DFT results

Formula; Space group; Case; Theory; Remark; Surface formation energy [J/m^2]
(100)-oriented tetragonal intermetallic TiPtAuCu surface; I-4m2, No. 119; 11.7 Å film; DFT-PBEsol; -; 2.05
(11-20)-oriented rhombohedral lanthanum cobalt nickel oxide La2CoNiO6 surface; R-3, No. 148; 8.1 Å film; DFT-HSE06; doubtful: it includes the strain energy of another functional's geometry; 1.04
(001)-oriented monoclinic palladium platinum arsenide PdPtAs4 surface; P21/c, No. 14; 6.0 Å film; DFT-PBEsol; -; 1.00
(010)-oriented orthorhombic titanium platinum nickel silicide Ti3Pt2NiSi3 surface; Imm2, No. 44; 12.2 Å film; SevenNet-l3i5+D3(BJ) (machine-learned potential); -; 2.24
Hf2CSe; P63/mmc; (11-20) surface, 5.1 Å film; DFT-PBEsol; -; 2.36
(111)-oriented cubic manganese nitride Mn8N surface; Fm-3m, No. 225; 16.5 Å film; PET-OMat-S (machine-learned potential); -; 2.59
Ba3LaAg4; P4/mmm; (110) surface, 13.9 Å film; HISS; doubtful: it includes the strain energy of another functional's geometry; 0.47
(010)-oriented orthorhombic yttrium platinum selenide Y7Pt2Se2 surface; Imm2, No. 44; 7.5 Å film; DFT-r2SCAN; -; 1.48
(110)-oriented cubic intermetallic ZrPtPdIn surface; F-43m, No. 216; 9.3 Å film; DFT-r2SCAN; -; 1.39
Hf2TiMoSi2; P21/m; (100) surface, 13.8 Å film; r²SCAN+SOC; doubtful: it includes the strain energy of another functional's geometry; 2.63
(11-20)-oriented rhombohedral intermetallic Pt3Cu surface; R-3m, No. 166; 6.8 Å film; MEAM (force field); -; 1.99
BaCaAu2As2; P-3m1; (11-20) surface, 4.5 Å film; MACE-MPA-0 (machine-learned potential); -; 0.67
(110)-oriented tetragonal intermetallic WRu2Ga surface; P4/mmm, No. 123; 6.3 Å film; PET-OMAD-S (machine-learned potential); -; 2.34
(100)-oriented tetragonal intermetallic Ta2Rh surface; I4/mcm, No. 140; 12.5 Å film; optB88-vdW; doubtful: it includes the strain energy of another functional's geometry; 2.82
(100)-oriented monoclinic hafnium titanium molybdenum nitride HfTi4MoN6 surface; C2/m, No. 12; 9.1 Å film; DFT-HSE06; doubtful: it includes the strain energy of another functional's geometry; 2.53
(110)-oriented tetragonal WMoGe2Si2 surface; P4/mmm, No. 123; 9.2 Å film; r²SCAN+SOC; doubtful: it includes the strain energy of another functional's geometry; 2.06
CdSnGe2O6; C2/c; (001) surface, 10.5 Å film; HISS; doubtful: it includes the strain energy of another functional's geometry; 0.52
(110)-oriented cubic intermetallic TaMoNiAl surface; F-43m, No. 216; 10.8 Å film; DFT-r2SCAN; -; 2.32
orthorhombic aluminium orthovanadate (AlVO4); Cmcm, No. 63; (110) facet, 9.1 Å film; DFT-PBEsol; -; 1.41
hexagonal trimagnesium dinitride (Mg3N2); P63/mmc, No. 194; (10-10) facet, 6.0 Å film; DFT (LDA); doubtful: it includes the strain energy of another functional's geometry; 1.44
(10-10)-oriented rhombohedral intermetallic MgSc2Hf surface; R-3m, No. 166; 9.2 Å film; DFT-r2SCAN; -; 1.38
(001)-oriented monoclinic cobalt tin germanide Co2SnGe surface; P21/c, No. 14; 5.4 Å film; PET-OMat-S (machine-learned potential); -; 1.23
RhAsS; P213; (001) surface, 8.6 Å film; DFT-r2SCAN; -; 1.22
(100)-oriented tetragonal ytterbium copper arsenide YbCuAs2 surface; P4/nmm, No. 129; 3.9 Å film; DFT-r2SCAN; doubtful; 0.84
CsUAuTe3; Cmcm; (110) surface, 8.4 Å film; DFT-r2SCAN; doubtful: it includes the strain energy of another functional's geometry; 0.36
(010)-oriented orthorhombic scandium platinum aluminum germanide Sc2Pt4AlGe surface; Amm2, No. 38; 8.8 Å film; r²SCAN+SOC; doubtful: it includes the strain energy of another functional's geometry; 1.76
(11-20)-oriented rhombohedral Ge6SiC surface; R3m, No. 160; 5.7 Å film; DFT-r2SCAN; -; 0.84
(100)-oriented orthorhombic intermetallic La2Pd2Cu surface; Immm, No. 71; 6.8 Å film; DFT-HSE06; doubtful: it includes the strain energy of another functional's geometry; 1.06
(110)-oriented tetragonal intermetallic Y2NiIn surface; P4/mmm, No. 123; 4.8 Å film; DFT-HSE06; doubtful: it includes the strain energy of another functional's geometry; 0.91
(010)-oriented monoclinic tungsten molybdenum carbide W4Mo2C3 surface; Cm, No. 8; 18.0 Å film; DFT (LDA); doubtful: it includes the strain energy of another functional's geometry; 3.72
Ga6P5As; P31m; (10-10) surface, 17.4 Å film; HISS; doubtful: it includes the strain energy of another functional's geometry; 0.83
(11-20)-oriented trigonal In4PAsSb2 surface; P3m1, No. 156; 6.6 Å film; HISS+SOC; doubtful: it includes the strain energy of another functional's geometry; 0.48